HSE06 predicts that cesium gallium bismuth oxide (Cs2Ga2Bi2O) (C2/m) has a mean distance from Bi to its 3 nearest neighbours of 2.838 Å.